{"compound": "α-cristobalite SiO2(101) surface with 4.9 single silanol groups per nm²", "system": "band of the Si-O stretch of OH bonded to Si (mixed with the motion of the slab's own bonds; the lower in wavenumber of 2 such; one mode per cell) at the reacting site after the step O-H* + HfCl4 → O-HfCl3* + HCl, cell area 1.6 nm²", "method": "rev-vdW-DF2", "remark": "not checked against measurements; the product may have lower forms", "IR intensity per cell with the field normal to the surface [km/mol]": 41}